Calculations on a free-standing Hf0.5Zr0.5O2 slab (parent phase: tetragonal P42/nmc, orientation: (001), cation layers: 6) (indices based on a 3.6 × 3.6 × 5.2 Å unit cell, layered Hf/Zr ordering, 1 adsorbed H2O per face, 26 Å² surface cell) with PBEsol on r2SCAN+rVV10 geometries (remark: not checked against measurements) yield a parent bulk phase energy with the monoclinic (P21/c) bulk set to zero of 106.7 meV per cation.
Calculations on an isolated slab with 3 metal-atom layers built from bulk ferroelectric Pca21 ZrO2 in the (111) orientation (c is the polar axis, no adsorbates, in-plane lattice allowed to relax, areas and surface polarity labels refer to the as-cut slab) with LDA on r2SCAN+rVV10 geometries (remark: not checked against measurements) yield a parent bulk phase energy with the monoclinic (P21/c) bulk set to zero of 40.1 meV per cation.